DFT results

According to PBE, Pt3Cs2S2Se2 (Fmm2, #42) has a computed lowest direct bandgap of 1.496 eV. At the PET-OMAD-S (machine-learned potential) level, Al3Ga3Sb5P (Cm, #8) shows an isotropic aggregate V_P of 4.385 km s⁻¹, a shear sound speed (polycrystalline) of 2.455 km s⁻¹ and a Θ_D (elastic) of 270.5 K. According to PET-OMAD-S (machine-learned potential), a (001) slab of anhydrite (CaSO4) (t_film = 14.0 Å) has a surface energy σ of 0.35 J/m^2. Experimentally, TiN (Fm-3m) has a work function of 3.9 eV (device electrode). At the PBEsol level, a (001) slab of TiN (titanium nitride) (t_film = 4.2 Å) shows a workfunction of 2.63 eV.